DFT results

compound & system & method & remark & result \\
\hline
monoclinic HfO2(001) between Ti3AlC(001) electrodes & added N atom (bonded to 2 Al at 2.00 Å, 3 Ti at 2.14 to 2.27 Å and 1 Hf at 2.75 Å; 0.4 Å outside the electrode's outer plane) at interstitial N (0.4 Å outside the electrode's outer plane) in a stack & r2SCAN ΔSCF & atoms' shifts narrowly missed their lab check; one small model of the interface; the stack's own moments are left out; the oxide's binding energies are probably too high & core-level N 1s binding energy (from the Fermi level, calibrated to one measured line) 397.15 eV \\
amorphous In-Zn oxide (In:Zn = 5:1) & In atom (neighbours O at 2.11, 2.19, 2.19, 2.25, 2.30 and 2.44 Å; nearest metal In at 3.38 Å; 4.67 Å from the defect) at an O vacancy (charge +1; the missing O was bonded to 3 In; nearest metals In at 2.0 Å, In at 2.0 Å, In at 2.3 Å, Zn at 3.4 Å and Zn at 3.5 Å) & DFT (r2SCAN) & a learned potential made the glass; it may ionize in a larger cell; this form is never the stable one in HSE06 & net s spin on the atom (in its PAW sphere) 0.004 electrons; net p spin on the atom (in its PAW sphere) 0.001 electrons; net d spin on the atom (in its PAW sphere) 0.000 electrons \\
beta-silicon nitride & Zr atom occupying a Si lattice site (Zr_Si), charge state 0, defect concentration 1×10²⁰ cm⁻³, orientational average & PBEsol (partly with r2SCAN force constants) + T-matrix and Boltzmann transport & the same calculation in r2SCAN missed its lab check; may not be converged in the phonon mesh; this method makes the pure crystal's conductivity far too high & added thermal resistivity at 300 K 11 m K/kW \\
unimolecular decomposition of IrCl(CO)3(g) to Ir(CO)3(g) and Cl(g) & - & r2SCAN-D4//ωB97X-D3(BJ) & not checked against measurements & bond dissociation energy at 0 K 3.91 eV \\
fluorinated α-Al2O3(0001), θ(F) = 10.2 nm⁻² & ligand transfer F* + SiCl4 → Cl* + SiFCl3, which hands Cl to a top Al atom (originally bonded to 2 O and 2 F), 1.37 nm² supercell & r2SCAN+rVV10 & the starting site has a lower form & length of the new Cl-Al bond in the product 2.06 Å \\
interstitial oxygen in amorphous InGaZnO4 quenched at 270 K/ps & at a site where it rests at charge 0 as a peroxide ion, with O bonded to Ga at 2.05 Å, and O bonded to Zn at 1.98 Å, In at 2.28 Å, In at 2.29 Å & DFT (r2SCAN) & a learned potential made the glass; not checked against measurements, and a related check on crystals missed; one site in one model; includes a lasting rearrangement of the glass & transition level above valence band (0/-2) 0.43 eV \\
amorphous InGaZnO_x (In/Ga/Zn molar ratio 2/1/2) & O atom (neighbours Zn at 1.98 Å (which has 4 O), In at 2.04 Å (4 O), In at 2.16 Å (5 O), Zn at 2.17 Å (5 O)), quenched structure 1 without defects, reorganized into a lower-energy form, spectrum broadened by 1 eV, energy scale aligned using the measured ZnO peak & r2SCAN with half a core hole & such values missed their lab check; a learned potential made the glass & onset of the O K-edge absorption (where the cross-section reaches 0.25 Mb) 531.49 eV; centroid of the O K-edge absorption (over 528 to 548 eV) 538.64 eV; peak energy of the O K-edge absorption (1st of 2 peaks) 533.0 eV; peak energy of the O K-edge absorption (2nd of 2 peaks) 535.6 eV \\
perovskite BaSnO3 & (001) film at -3% biaxial strain, space group I4/mcm & DFT (PBEsol) & not checked against measurements & lowest zone-center optical phonon (20-atom cell, no LO-TO splitting) 91 cm-1; highest zone-center optical phonon (20-atom cell, no LO-TO splitting) 780 cm-1 \\